According to DFT-PBEsol, V2GaC (vanadium gallium carbide) (R-3m, no. 166) has an aggregate compressional wave velocity VP of 6.909 km/s, a polycrystalline shear wave velocity of 3.870 km/s and a Debye characteristic temperature from elastic data of 564.8 K.